At the PET-OMat-S (machine-learned potential) level, La2GaNiO6 (R-3) (remark: without LO-TO splitting) shows a highest phonon wavenumber at q = 0 (without LO–TO splitting) of 619 cm⁻¹.
At the MACE-MPA-0 (machine-learned potential) level, Ca3Mg2Cu2P4 (P-3m1, #164) (remark: without LO-TO splitting) shows a highest phonon wavenumber at q = 0 (without LO–TO splitting) of 348 cm⁻¹.